When the gas-phase reaction YCp2(nPr) → YCp2 + nPr is calculated with PBE0-D3(BJ), the reactant Y-C distance to the leaving group is 2.359 angstrom, the sum of Wiberg-Mayer bond orders to the leaving ligand is 0.69, the relaxed force constant of the dissociating bond is 142 N/m, the Q_Bader(L), L = leaving ligand, reactant geometry is -0.62 e and the D_e (frozen fragment geometries) is 317 kJ mol⁻¹.
We ran PBE0-D3(BJ) on the gas-phase reaction YCp2(iBu) → YCp2 + iBu and found that its reactant Y-C distance to the leaving group is 2.367 angstrom, its sum of Wiberg-Mayer bond orders to the leaving ligand is 0.69, its relaxed force constant of the dissociating bond is 139 N/m, its Q_Bader(L), L = leaving ligand, reactant geometry is -0.62 e and its D_e (frozen fragment geometries) is 322 kJ mol⁻¹.